PET-OMat-S (machine-learned potential) gives PtInPb (P4/nmm) a heat of formation of -0.32 eV per atom.
PBEsol+D3 gives CdGePSb (I212121) (remark: doubtful: it includes the strain energy of another functional's geometry) a heat of formation of 0.06 eV per atom.
HSE06 gives Pt3MoSe8 (C2/m) (remark: doubtful: it includes the strain energy of another functional's geometry) a heat of formation of -0.38 eV per atom.
As measured, ZrO2 (α, P21/c) has a formation enthalpy of -1094 kJ/mol (298 K). N12 gives rutile-type ZrO2 (P42/mnm) a heat of formation of -3.38 eV per atom.
HSE06 predicts that ordered SrMgZn0.5Hg1.5Si2 (Cm) (Cm order with 50% unlike pairs) (remark: doubtful: it includes the strain energy of another functional's geometry) has a heat of formation of -0.18 eV per atom.
mBEEF predicts that RbCd4P2Bi (R-3m) has a heat of formation of -0.22 eV per atom.
PBEsol gives AlRh4Ti5 (P4/mmm) a heat of formation of -0.65 eV per atom.
r²SCAN+rVV10 gives HfSSe (P63mc) a heat of formation of -1.72 eV per atom.
r²SCAN-L gives MnGeCl4 (C2/m) (remark: doubtful: it includes the strain energy of another functional's geometry) a heat of formation of -1.10 eV per atom.
MS1 gives ordered PbS0.25Se0.5Te0.25 (F222) (remark: doubtful: it includes the strain energy of another functional's geometry) a heat of formation of -0.43 eV per atom.
PBEsol predicts that Al3NbCN3 (P3m1) has a heat of formation of -0.79 eV per atom.
HSE06 predicts that Au2HgSiSe3Te (Cm) (remark: doubtful: it includes the strain energy of another functional's geometry) has a heat of formation of -0.17 eV per atom.
TM gives HgSrAs (P-6m2) a heat of formation of -0.60 eV per atom.
PET-OMat-S (machine-learned potential) gives PtV5 (C2/m) a heat of formation of -0.27 eV per atom.
PBEsol predicts that Tl4Se5Te (I4/m) has a heat of formation of -0.22 eV per atom.
MS-PBEl predicts that Zr7HfC4P (R3m) has a heat of formation of -0.85 eV per atom.